Calculated properties

## Y2Bi (space group P4/nmm)
r²SCAN+rVV10 results
mean Y Bader volume: 20.7 Å3
mean Bi Bader volume: 44.6 Å3

## Rb₂CuP (space group Cmcm)
r²SCAN+rVV10 results
electron DOS mass mde: 0.45 mₑ
effective density of states at the conduction band edge at room temperature: 7.6e+18 cm^-3
CB1–CB2 separation: 0.29 eV
mh*: 2.8 mₑ
effective hole mass for density of states calculations: 2.3 mₑ
valence band effective density of states Nv at room temperature: 8.9e+19 cm^-3